Calculated properties

[r2SCAN] LiGa2 (#65), (511) face: E_surf = 0.57 J m⁻²
[r2SCAN] LiWN2 (#194), (0001) face: E_surf = 1.05 J m⁻²
[r2SCAN] Mg2AsI6F (#2), (011) face: E_surf = 0.10 J m⁻²
[r2SCAN] FeCo4Ni2CuB4 (#6), (10-3) face: E_surf = 2.66 J m⁻²
[r2SCAN+rVV10] Ag3TaS4 (#62), (310) face (remark: perhaps lowered by a distortion): E_surf = 0.32 J m⁻²
[r2SCAN] K3Nb3O6(BO3)2 (P31m), (0001) surface: E_surf = 0.62 J m⁻²
[r2SCAN] WMoB4 (#59), (001) face: E_surf = 3.08 J m⁻²
[r2SCAN] Cu3NiO6 (#65), (241) face (remark: perhaps lowered by a distortion): E_surf = 1.01 J m⁻²